LDA gives YOI (space group R-3m) (+1.2% biaxial strain in the (0001) plane) a hole effective mass (harmonic mean over directions) of 0.744 m_0.
PBEsol+D3(BJ) gives wurtzite GaAs (space group P63mc) (+1.8% shear strain between [0001] and [1-100]) a hole effective mass (harmonic mean over directions) of 0.103 m_0, an energy difference ΔE with respect to the unstrained lattice of 0.787 meV atom⁻¹ and a shear stress of 0.623 GPa. In the lab, unstrained GaAs (zinc blende, F-43m) shows a hole mass of 0.5 m_e.
TM gives Se1 Si1 Sr3 (space group Imma, #74) a hole effective mass (harmonic mean over directions) of 0.913 m_0.
HISS gives C34H20F4O2 (space group P-1) (at 6 GPa) (remark: doubtful) a hole effective mass (harmonic mean over directions) of 1.197 m_0.
r2SCAN gives ordered Si0.375Ge0.625O2 (space group P1, #1) (remark: doubtful) a hole effective mass (harmonic mean over directions) of 3.792 m_0.
r²SCAN+SOC predicts that Na2 P2 Th1 (space group P-3m1, #164) (remark: doubtful) has a hole effective mass (harmonic mean over directions) of 0.630 m_0.
OFR2 predicts that Ag2Se (silver(I) selenide) (space group Cmcm, #63) (on the lattice of Ag2S) has a hole effective mass (harmonic mean over directions) of 0.419 m_0. In experiments on unstrained Ag2Se (P212121), the hole mass is 0.54 m_e.
PBEsol predicts that Na3AlF6 (space group I4/mmm) (at 5 GPa) (remark: doubtful) has a hole effective mass (harmonic mean over directions) of 4.793 m_0.